1. Ni$_2$PdLu$_3$ [P4/mmm]: MACE-MPA-0 (machine-learned potential) lowest optical phonon at the zone centre (negative if imaginary) 34.16 cm⁻¹
2. NiRh$_4$Si$_2$ [R-3m]: DFT (PBEsol) lowest optical phonon at the zone centre (negative if imaginary) 141.9 cm⁻¹
3. Cu$_2$CdO$_3$ [Cmmm]: MACE-MPA-0 (machine-learned potential) lowest optical phonon at the zone centre (negative if imaginary) -157.2 cm⁻¹
4. CsIO3 [R3m], -2.4% biaxial strain in the (0001) plane: PBEsol+D3(BJ) lowest optical phonon at the zone centre (negative if imaginary) 93.50 cm⁻¹
5. CuTa$_4$ [I4/m]: DFT (PBEsol) lowest optical phonon at the zone centre (negative if imaginary) 95.17 cm⁻¹
6. Tl2Mn3Se4 [Fmmm]: MACE-MPA-0 (machine-learned potential) (remark: not the ground state; doubtful: it relaxed to a cell whose proportions differ from the given one's by over 8%) lowest optical phonon at the zone centre (negative if imaginary) 18.47 cm⁻¹
7. BiKCl$_6$ [R-3m]: PET-OMat-S (machine-learned potential) lowest optical phonon at the zone centre (negative if imaginary) -49.31 cm⁻¹
8. ordered Ga$_{0.5}$Al$_{0.375}$In$_{0.125}$As$_{0.75}$P$_{0.25}$ [Cm]: PET-OMAD-S (machine-learned potential) lowest optical phonon at the zone centre (negative if imaginary) 43.65 cm⁻¹
9. ordered Ba$_{0.5}$Ca$_{0.5}$ZrO$_3$ [Amm2]: SevenNet-l3i5 (machine-learned potential) lowest optical phonon at the zone centre (negative if imaginary) -93.75 cm⁻¹
10. Pd$_2$Co$_7$ [P-31m]: EAM (force field) lowest optical phonon at the zone centre (negative if imaginary) 91.80 cm⁻¹
11. FeHf$_2$N [P6$_3$/mmc]: PET-OMat-S (machine-learned potential) lowest optical phonon at the zone centre (negative if imaginary) 42.36 cm⁻¹
12. MnFe5CoNi [Immm]: MEAM (force field) lowest optical phonon at the zone centre (negative if imaginary) 64.47 cm⁻¹
13. Al$_3$Ga$_4$NAs$_6$ [R3m]: SevenNet-l3i5+D3(BJ) (machine-learned potential) lowest optical phonon at the zone centre (negative if imaginary) -133.8 cm⁻¹
14. Pt$_3$Fe$_5$ [I-4m2]: MACE-MPA-0 (machine-learned potential) lowest optical phonon at the zone centre (negative if imaginary) 80.46 cm⁻¹
15. VB4 [Immm]: DFT (PBEsol) lowest optical phonon at the zone centre (negative if imaginary) 419.2 cm⁻¹
16. AlCu$_4$Mg$_3$ [I4/mmm]: PET-MAD-S 1.6 (machine-learned potential) lowest optical phonon at the zone centre (negative if imaginary) 67.26 cm⁻¹
17. InCdAsTe [R3m]: SevenNet-0+D3(BJ) (machine-learned potential) lowest optical phonon at the zone centre (negative if imaginary) 33.52 cm⁻¹
18. Pb$_2$Sr$_3$O$_7$ [I4/mmm]: MACE-MPA-0 (machine-learned potential) lowest optical phonon at the zone centre (negative if imaginary) -85.53 cm⁻¹
19. AuW$_2$Se$_4$ [Fd-3m]: DFT (PBEsol) lowest optical phonon at the zone centre (negative if imaginary) -196.9 cm⁻¹
20. Pd$_2$PtCo [I-4m2]: EAM (force field) lowest optical phonon at the zone centre (negative if imaginary) 122.6 cm⁻¹
21. C8H4N2Se2 [P21/c], at 1.5 GPa: HSE06+D3 lowest optical phonon at the zone centre (negative if imaginary) 36.47 cm⁻¹
22. alpha-KrF2 [I4/mmm], at 1 GPa: rVV10 lowest optical phonon at the zone centre (negative if imaginary) 154.2 cm⁻¹
23. Ta4InC2As [P-6m2]: PET-OMat-S (machine-learned potential) lowest optical phonon at the zone centre (negative if imaginary) 67.40 cm⁻¹
24. Pb4SnSe2Te3 [I4mm]: GFN1-xTB (tight binding) lowest optical phonon at the zone centre (negative if imaginary) -51.48 cm⁻¹